{"compound": "K3MgH5", "space_group": "P4/mmm, tetragonal", "system": "ion: H, by: vacancy, directions: 1", "method": "r²SCAN (on a learned potential's structures, which DFT didn't relax again where its forces were small, with any size correction from that potential's own relaxations)", "migration barrier for H by vacancies [eV]": 0.23}